titanium molybdenum ruthenium nitride (TiMo₂RuN₄) (space group P3̄m1, no. 164), O_{N} defect (next to 3 Mo and 3 Ti), 1-in-16 replacement / HISS (remark: doubtful: the cells may differ in a second way, such as a distortion that only some of them made, so their differences needn't come from the stated change) / average DOS within approximately ±0.4 eV of the Fermi level 0.312 states/eV per atom
La9In3N2 (space group P-3m1), C substituting for N, 1 in 4 / DFT-PBEsol / average DOS within approximately ±0.4 eV of the Fermi level 0.882 states/eV per atom
FeIr3 (space group Pm-3m), Bi substituting for Fe, 1 in 8 / DFT-PBEsol / average DOS within approximately ±0.4 eV of the Fermi level 1.157 states/eV per atom / spin polarization ratio near the Fermi energy 20.34 % / net spin magnetisation per cell 20.1 μB / maximum site-projected spin moment 2.654 μB
MgIrP (space group Pnma), neutral P vacancy, 24-atom cell / DFT-PBEsol / average DOS within approximately ±0.4 eV of the Fermi level 0.273 states/eV per atom
intermetallic Pd₉Ni₂Au (space group P4/mmm, no. 123) / DFT-PBEsol / average DOS within approximately ±0.4 eV of the Fermi level 1.488 states/eV per atom / spin polarization ratio near the Fermi energy -33.46 % / maximum site-projected spin moment 0.860 μB
Ag₂FeSiS₄ (space group Pc, no. 7), neutral Agᵢ defect, 32 atoms/cell / DFT-PBEsol / average DOS within approximately ±0.4 eV of the Fermi level 0.316 states/eV per atom / spin polarization ratio near the Fermi energy -96.25 % / net spin magnetisation per cell 15 μB / maximum site-projected spin moment 2.954 μB
CaAu2Zn2Ga2 (space group R-3m) / optB88-vdW / average DOS within approximately ±0.4 eV of the Fermi level 0.364 states/eV per atom
intermetallic Mg₃YRhNi₇ (space group R3m, no. 160), Au_{Rh} defect, 1-in-4 replacement / DFT (r2SCAN) / average DOS within approximately ±0.4 eV of the Fermi level 0.874 states/eV per atom
calcium iridium platinum silicide (CaIrPtSi₂) (space group P4/nmm, no. 129), neutral Pt_{Ir} defect, 30 atoms/cell / rMS-RPBEl / average DOS within approximately ±0.4 eV of the Fermi level 0.343 states/eV per atom
La2Pd5Ge2 (space group P4/mmm), neutral Pd-on-La antisite (12-fold site), 36-atom cell / rev-vdW-DF2 / average DOS within approximately ±0.4 eV of the Fermi level 0.538 states/eV per atom
intermetallic Fe₂Pd₈Al (space group C2/m, no. 12) / DFT-PBEsol / average DOS within approximately ±0.4 eV of the Fermi level 0.743 states/eV per atom / spin polarization ratio near the Fermi energy -40.96 % / maximum site-projected spin moment 3.191 μB
tantalum tungsten vanadium carbide (Ta₂WV₃C₆) (space group C2/m, no. 12), neutral Vac_{Ta} defect, 24 atoms/cell / BLYP / average DOS within approximately ±0.4 eV of the Fermi level 0.420 states/eV per atom
BaSr2Pd2Cd2 (space group C2/c) / mTASK / average DOS within approximately ±0.4 eV of the Fermi level 0.426 states/eV per atom
theta-Al₂Cu, Sb_{Al} defect, 3.12% Sb-doped / DFT (r2SCAN) / average DOS within approximately ±0.4 eV of the Fermi level 0.291 states/eV per atom
V₄InC₂As (space group P6̄m2, no. 187), Cr_{V} defect (site 2 of 2), 1-in-16 replacement / DFT (r2SCAN) / average DOS within approximately ±0.4 eV of the Fermi level 0.626 states/eV per atom
intermetallic ScAuIn₅ (space group P4/mmm, no. 123) / SG4 / average DOS within approximately ±0.4 eV of the Fermi level 0.463 states/eV per atom
Heusler FeCo₂Ge, Pb_{Co} defect, 1-in-16 replacement / MS-B86bl / average DOS within approximately ±0.4 eV of the Fermi level 0.661 states/eV per atom / spin polarization ratio near the Fermi energy -52.39 % / net spin magnetisation per cell 47.11 μB / maximum site-projected spin moment 3.076 μB
titanium vanadium molybdenum carbide (Ti₆VMoC₄) (space group R3m, no. 160), neutral interstitial vanadium, 24 atoms/cell / HSE12s / average DOS within approximately ±0.4 eV of the Fermi level 0.459 states/eV per atom
Hf5Ga2N3 (space group R-3m), neutral Hf interstitial, 40-atom cell / GAM / average DOS within approximately ±0.4 eV of the Fermi level 0.366 states/eV per atom
intermetallic PdAu₂Sn₂ (space group C2/c, no. 15) / BEEF-vdW / average DOS within approximately ±0.4 eV of the Fermi level 0.359 states/eV per atom
Pt6Zn8Al (space group R-3), neutral H interstitial, 30-atom cell / DFT-PBEsol / average DOS within approximately ±0.4 eV of the Fermi level 0.368 states/eV per atom
ordered Mg₂Hf₀.₂₅Zr₀.₇₅Pb (space group I4/mmm, no. 139) / DFT (LDA) / average DOS within approximately ±0.4 eV of the Fermi level 0.510 states/eV per atom
tin sulfide (Sn₄S₅) (space group I4/m, no. 87) / DFT (r2SCAN) / average DOS within approximately ±0.4 eV of the Fermi level 0.371 states/eV per atom
TaPdCu4 (space group F-43m), Ag substituting for Pd, 1 in 4 / r²SCAN+SOC / average DOS within approximately ±0.4 eV of the Fermi level 0.431 states/eV per atom